orthorhombic Mo₂Sn₆W (C222); DFT-PBE (remark: doubtful: it includes the strain energy of another functional's geometry); energy of mixing from MoSn2 and WSn2 in the P6222 structure -2.799 meV/atom